{"compound": "Y₂Sc₃Si₄", "space_group": "#14", "method": "DFT (r2SCAN)", "calculated electronic band gap [eV]": 0.0}
{"compound": "C₅H₇N₃O₂", "space_group": "#2", "method": "r2SCAN+rVV10", "calculated electronic band gap [eV]": 4.3}